First-principles data

Task: estimate the DFT-LDA result for the (1 1 0) face of Cl6 K2 S1 (C2/m, monoclinic) (thickness t = 11.1 Å).
Answer: ionization potential 6.7 eV

Task: estimate the hybrid DFT (HSE06) result for Se_S in a sheet of Bi1 In1 S1 (1/12 substitution).
Answer: conduction band minimum below the vacuum level 3.2 eV

Q: What does SOGGA give for Al1 Ga2 In3 P4 Sb2 (Cm, monoclinic)?
A: The V/N is 25 Å³ per atom.

Task: estimate the DFT (r2SCAN) result for neutral S_i in O1 Rb2 S2 Zn2 (C2/m, monoclinic) (28-atom supercell, referenced to the pure elements).
Answer: formation energy E_f 1.5 eV

Task: estimate the DFT-LDA result for Ti_Y in Cl6 In2 K1 Y1 (R3, rhombohedral) (1/4 substitution).
Answer: total magnetization of the cell 0.997 Bohr magnetons and maximum local spin moment 0.838 Bohr magnetons

Q: What does hybrid DFT (HSE06) give for Ni substituting for Pt in PtAg3 (P-6m2) (1 in 9) (remark: doubtful: it includes the strain energy of another functional's geometry)?
A: The substitution energy E_sub is 1.0 eV.

Q: What does DFT (PBEsol) give for neutral V_Ga (8-fold site) in Ca3 Cu2 Ga9 (C2/m, monoclinic) (28-atom supercell, referenced to the pure elements)?
A: The formation energy E_f is 1.2 eV.

Q: What does PET-OMat-S (machine-learned potential) give for Cu11 Hf4 Ni1 (Cm, monoclinic)?
A: The V/N is 14 Å³ per atom.